{"formula": "HgZn2S3", "sg": "P2_1", "xc": "hybrid DFT (HSE06)", "computed band gap [eV]": 1.8}